Calculated properties

Calculations on orpiment (As₂S₃) with r²SCAN+D3(BJ) yield a mean electron effective mass of 1.05 m_e.